{"formula": "an O vacancy near the interface of amorphous SiO2 on amorphous InGaZnO4", "case": "6.3 Å into the amorphous InGaZnO4 from interface 2, total charge +2, reaction: H in the O vacancy + H on a nearby anion → the vacancy + H2", "xc": "DFT-HSE06", "remark": "one path at one site in one model; the reactants have a lower arrangement; not checked against measurements", "barrier for the forward reaction [eV]": 0.74}
{"formula": "an O vacancy near the interface of Al2O3 on cation-terminated In0.5Ga0.5As(001)", "case": "0.1 Å into the In0.5Ga0.5As from interface 1, the upper cation-terminated (001) face of In0.5Ga0.5As against Al2O3, total charge +1, reaction: H in the O vacancy → the vacancy + H on a nearby anion", "xc": "DFT-r2SCAN", "remark": "one path at one site in one model; not checked against measurements", "barrier for the forward reaction [eV]": 1.45, "backward barrier [eV]": 1.51, "reaction energy ΔEr (EFS − EIS) [eV]": -0.06}
{"formula": "regular carbon-carbon bond close to the polar-face 4H-SiC/SiO₂ interface in model 4", "case": "1.1 Å into the 4H-SiC from interface 1, the Si face, (0001), of 4H-SiC against SiO2, total charge 0, reaction: C-C + H2 → C-H + H-C", "xc": "HISS", "remark": "one path at one site in one model; not checked against measurements", "barrier for the forward reaction [eV]": 3.73, "backward barrier [eV]": 3.86, "reaction energy ΔEr (EFS − EIS) [eV]": -0.13}
{"formula": "Si dangling bond back-bonded to two Si and one O near the interface of the HfO₂/SiO₂/Si(001) stack", "case": "0.6 Å into the Si from interface 1, the upper (001) face of Si against SiO2, total charge 0, reaction: Si• + H2 → Si-H + H", "xc": "DFT-r2SCAN", "remark": "one path at one site in one model; the released atom ends up bonded, not free; the same calculation in HSE06 missed its lab check", "barrier for the forward reaction [eV]": 1.18, "backward barrier [eV]": 0.70, "reaction energy ΔEr (EFS − EIS) [eV]": 0.48}
{"formula": "SiO₂ on (001)-oriented Si (structure model 2)", "case": "Si dangling bond (backed by three Si, a centre of the Pb family) near the interface, 1.1 Å into the Si from interface 1, total charge 0, reaction: Si-H → H in one of that atom's back bonds", "xc": "RPBE", "remark": "one path at one site in one model; the same calculation in HSE06 missed its lab check", "barrier for the forward reaction [eV]": 1.56, "backward barrier [eV]": 0.15, "reaction energy ΔEr (EFS − EIS) [eV]": 1.41}
{"formula": "vacant O site near the junction of HfO₂ with the (001) surface of Si", "case": "0.3 Å into the amorphous HfO2 from interface 1, the upper (001) face of Si against HfO2, total charge 0, reaction: among the atoms of the O vacancy + H2, a step that breaks Si-H, Si-H and O-Hf and forms Si-H and Si-H", "xc": "DFT-r2SCAN", "remark": "one path at one site in one model; a more direct path may be much lower; not checked against measurements", "barrier for the forward reaction [eV]": 1.12, "backward barrier [eV]": 0.82}
{"formula": "Ge dangling-bond defect of the Ge_2O≡Ge type near the interface of Al₂O₃ on Ge(001)", "case": "0.3 Å into the Ge from interface 2, the lower (001) face of Ge against Al2O3, total charge 0, reaction: Ge• + HF → Ge-F + H", "xc": "DFT-HSE06", "remark": "one path at one site in one model; the released atom ends up bonded, not free; the start is hardly a minimum; not checked against measurements", "barrier for the forward reaction [eV]": 0.00, "reaction energy ΔEr (EFS − EIS) [eV]": -0.21}
{"formula": "oxygen vacancy (V_O) close to the interface between amorphous Al₂O₃ and amorphous In₃GaZn₂O₈", "case": "5.1 Å into the amorphous Al2O3 from interface 2, total charge 0, reaction: the O vacancy + H2 → 2 H on its cations", "xc": "DFT-HSE06", "remark": "one path at one site in one model; not checked against measurements", "barrier for the forward reaction [eV]": 0.94, "backward barrier [eV]": 1.62, "reaction energy ΔEr (EFS − EIS) [eV]": -0.68}
{"formula": "near-interface V_O, a-Al₂O₃ on bixbyite In₂O₃(001)", "case": "2.5 Å into the bixbyite In2O3 from interface 2, total charge +1, reaction: H in the O vacancy → the vacancy + H on a nearby anion", "xc": "DFT-HSE06", "remark": "one path at one site in one model; not checked against measurements", "barrier for the forward reaction [eV]": 1.77}
{"formula": "Si dangling bond with two Ge back bonds and one O back bond near the interface between a HfO₂/SiO₂ stack and Si₀.₇₅Ge₀.₂₅(001) strained to the Si lattice constant", "case": "0.4 Å into the Si0.75Ge0.25 from interface 4, the lower (001) face of Si0.75Ge0.25 against SiO2, total charge 0, reaction: Si• + H2 → Si-H + H", "xc": "LC-ωPBE", "remark": "one path at one site in one model; the released atom ends up bonded, not free; the same calculation in HSE06 missed its lab check", "barrier for the forward reaction [eV]": 0.97}
{"formula": "vacant O site near the junction of GeO₂ with the (001) surface of Ge", "case": "0.6 Å into the amorphous GeO2 from interface 1, total charge 0, reaction: Ge-Ge + HF → Ge-F + H-Ge", "xc": "DFT-r2SCAN", "remark": "one path at one site in one model; the bonds that change differ from those named; may include a change elsewhere in the stack; not checked against measurements", "barrier for the forward reaction [eV]": 0.94}
{"formula": "dangling bond on a Si atom back-bonded to three Si, near the interface between SiO₂ and Si-strained Si₀.₇₅Ge₀.₂₅(001)", "case": "0.8 Å into the Si0.75Ge0.25 from interface 2, total charge 0, reaction: Si• + HCl → Si-Cl + H", "xc": "DFT-HSE06", "remark": "one path at one site in one model; the released atom ends up bonded, not free; not checked against measurements", "barrier for the forward reaction [eV]": 0.41, "backward barrier [eV]": 1.19, "reaction energy ΔEr (EFS − EIS) [eV]": -0.78}
{"formula": "Si4O5N2 on Si(001)", "case": "Si dangling bond (backed by three Si, a model of the Pb1 centre) near the interface, 1.0 Å into the Si from interface 2, total charge 0, reaction: Si-H + H′2 → Si-H′ + HH′", "xc": "DFT-r2SCAN", "remark": "one path at one site in one model; an end point may not be fully relaxed; the same calculation in HSE06 missed its lab check", "barrier for the forward reaction [eV]": 3.23, "backward barrier [eV]": 3.23, "reaction energy ΔEr (EFS − EIS) [eV]": 0.00}
{"formula": "oxygen vacancy (V_O) close to the interface between amorphous HfO₂ and amorphous In₃GaZn₂O₈", "case": "6.0 Å into the amorphous HfO2 from interface 2, total charge +2, reaction: H in the O vacancy + H on a nearby anion → the vacancy + H2", "xc": "DFT-r2SCAN", "remark": "one path at one site in one model; not checked against measurements", "barrier for the forward reaction [eV]": 1.79, "backward barrier [eV]": 0.47, "reaction energy ΔEr (EFS − EIS) [eV]": 1.32}
{"formula": "trivalent Si center back-bonded to two N atoms and one O atom near the Si(001)/Si₂N₂O interface", "case": "3.5 Å into the amorphous Si2N2O from interface 1, total charge 0, reaction: Si• + H2 → Si-H + H", "xc": "r²SCAN+rVV10", "remark": "one path at one site in one model; not checked against measurements", "barrier for the forward reaction [eV]": 0.24, "backward barrier [eV]": 0.09, "reaction energy ΔEr (EFS − EIS) [eV]": 0.15}
{"formula": "Si dangling-bond defect of the Si_2O≡Si type near the interface of Al₂O₃ on Si(001)", "case": "0.6 Å into the Si from interface 2, the lower (001) face of Si against Al2O3, total charge 0, reaction: Si• + H2 → Si-H + H", "xc": "HISS", "remark": "one path at one site in one model; the released atom ends up bonded, not free; the same calculation in HSE06 missed its lab check", "barrier for the forward reaction [eV]": 0.96}
{"formula": "a regular Si-O bond near the interface of amorphous La2O3 on amorphous SiO2", "case": "2.7 Å into the amorphous SiO2 from interface 1, total charge 0, reaction: Si-O + a free H atom → Si• + H-O", "xc": "r²SCAN+rVV10", "remark": "one path at one site in one model; an end point may not be fully relaxed; may include a change elsewhere in the stack; more than one step, with one saddle converged; the path dips below its start; not checked against measurements", "barrier for the forward reaction [eV]": 0.11}